compound & system & functional & remark & result \\
\hline
crystalline AlAs (F-43m) containing 6.25 Zn_Al impurities per hundred Al sites (1.4×10²¹ cm⁻³) & regularly spaced neutral dopants, constrained to the pristine r2SCAN cell, no SO coupling & HSE06 on r2SCAN geometries & not checked against measurements & valence-band shift ΔEv relative to the undoped crystal, aligned at the host cores 0.174 eV; Bloch character retained by the valence band edge 93 %; percentage contribution of zinc to the valence band maximum (VBM) 3.7 %; ΔE_CBM (doped minus undoped, host cores aligned) 0.108 eV; remaining spectral weight at the bottom of the conduction band 99 %; Zn character of the CBM 2.6 % \\
monoclinic β polymorph of Ga₂O₃ (C2/m) with Ga-site Pb doping (site fraction 8.33%, dopant density 3.2×10²¹/cm³) & ordered array of neutral impurities, 6 nearest-neighbor O, pure host's r2SCAN lattice, local symmetry Cs, spin-orbit coupling neglected & HSE06 on r2SCAN geometries & not checked against measurements & valence-band shift ΔEv relative to the undoped crystal, aligned at the host cores -0.029 eV; Bloch character retained by the valence band edge 77 %; percentage contribution of lead to the valence band maximum (VBM) 0.6 %; VBM exchange splitting ΔEex (minority − majority) 0.088 eV \\